DFT results

Zr3Co3Zn2Hg (Amm2) (-4.5% biaxial strain in the (001) plane, other dimensions held) was studied in HISS, where its net magnetization equals 0.38 μB/atom.
Within HSE06, Ag2Cr2S6Sn (C2/m) (C2/m configuration, 33% heteroatomic pairs) is found to have a net magnetization of 0.55 μB/atom.
Within LDA, CuGe2MnSr (I-4m2) (uniaxially strained by +3% along [001]) is found to have a net magnetization of 0.53 μB/atom.
Within HSE06, CoCu2S4Sn (Fmm2) is found to have a net magnetization of 0.00 μB/atom.
Within rVV10, Au2U (Cmcm) is found to have a net magnetization of 0.90 μB/atom.
Within PBEsol, rutile VO2 (P42/mnm) (+4.5% shear strain between [001] and [100]) is found to have a net magnetization of 0.33 μB/atom.
Within PBEsol, BiErZr (P4/nmm) is found to have a net magnetization of 0.81 μB/atom.
Ce5P4S (Immm) was studied in PBEsol+U+SOC, where its net magnetization equals 0.18 μB/atom.
Within BEEF-vdW, Ge2NpRh2 (I4/mmm) (remark: doubtful: the cell isn't fully relaxed) is found to have a net magnetization of 0.87 μB/atom.
Within r2SCAN, Mg3MnO4 (Pmmm) (biaxial ε∥ = +1.6%, (010) plane) is found to have a net magnetization of 0.00 μB/atom.
Within vdW-DF-cx, Al2MnO6Sn (R3) is found to have a net magnetization of 0.50 μB/atom.
Heusler AlCo2Nb (uniaxially strained by -1.5% along [001]) was studied in LDA, where its net magnetization equals 0.42 μB/atom. When unstrained AlCo2Nb (Fm-3m) is measured, the saturation moment per atom is 0.338 μB (at 4.2 or 5 K).
AgFePt2 (P4/mmm) was studied in N12, where its net magnetization equals 0.84 μB/atom.
WV2O6 (P42/mnm) (-1.5% uniaxial strain along [100]) was studied in HSE06, where its net magnetization equals 0.44 μB/atom.
TiNiCo2 (P4/mmm) was studied in AM05, where its net magnetization equals 0.41 μB/atom.
HfN4NbV2 (P4/mmm) was studied in r2SCAN, where its net magnetization equals 0.49 μB/atom.
Cu5Fe3 (P2/m) (under 16 GPa pressure) was studied in HSE06, where its net magnetization equals 0.00 μB/atom.
CrRhPtPd (P4mm) (+3% biaxial strain in the (100) plane) was studied in vdW-DF-cx, where its net magnetization equals 0.00 μB/atom.
TaNbCo4 (P-3m1) was studied in r2SCAN+rVV10, where its net magnetization equals 1.20 μB/atom.
Cu5Mg2O7 (Imm2) was studied in PBEsol, where its net magnetization equals 0.10 μB/atom.
Mn3PtN (P-4m2) was studied in PBEsol, where its net magnetization equals 0.00 μB/atom.
Te2V (P63mc) was studied in r2SCAN+SOC (remark: doubtful), where its net magnetization equals 0.45 μB/atom.
Within HSE06, PtNi7 (P-6m2) (+1% uniaxial strain along [11-20]) (remark: doubtful: the cell isn't fully relaxed) is found to have a net magnetization of 0.85 μB/atom.
Within PBEsol, Fe2LaSn (P63/mmc) (constrained to the LaFe2Ge lattice) is found to have a net magnetization of 0.63 μB/atom.